{"compound": "MoZrTaS6", "system": "sheet", "method": "r²SCAN", "remark": "doubtful", "WF [eV]": 5.69}
{"compound": "InVO4", "space_group": "I4_1/a", "system": "-1.5% axial strain in the [110] direction", "method": "GGA-PBEsol", "conduction-band effective mass [mₑ]": 1.12}
{"compound": "ordered Hf0.5Zr0.5GeO4", "space_group": "I-4", "system": "under biaxial strain of -3% in the (001) plane", "method": "GGA-PBE", "mean atomic volume [Å³ per atom]": 10.3}
{"compound": "zinc-blende GaSb", "method": "MS2", "B_0 [GPa]": 55, "lab value": "bulk modulus = 57 GPa (zincblende)"}
{"compound": "ThB12", "space_group": "Fm-3m", "system": "at 5 GPa", "method": "r²SCAN", "mean atomic volume [Å³ per atom]": 8.3}
{"compound": "ordered Hg0.25Zn0.75S", "space_group": "P-4m2", "system": "under biaxial strain of +1.2% in the (001) plane", "method": "CHGNet 0.3.0 (machine-learned potential)", "remark": "without LO-TO splitting", "ω_max(Γ) [cm^-1]": 286}
{"compound": "GeSi3O8", "space_group": "C2", "system": "-1% uniaxial strain along [010]", "method": "PET-MAD-S 1.6 (machine-learned potential)", "mean atomic volume [Å³ per atom]": 14.3}
{"compound": "MnFeGa4O8", "space_group": "F-43m", "method": "r²SCAN", "remark": "not the ground state", "calculated band gap [eV]": 0.00}